DFT results

crystal & system & theory & mean r(Sr–O) [Å] & min. intermol. H-H dist. [Å] & min. intermol. F-H dist. [Å] & min. intermol. O-H dist. [Å] \\
\hline
solid Sr(C12H26O6)(hfac)2 (C12H26O6 has SMILES COCCOCCOCCOCCOCCOC) & molecular solid, C2/c, 4 f.u. per primitive cell, assumed isostructural with the barium analogue & rev-vdW-DF2 & 2.707 & 2.05 & 2.36 & 2.45 \\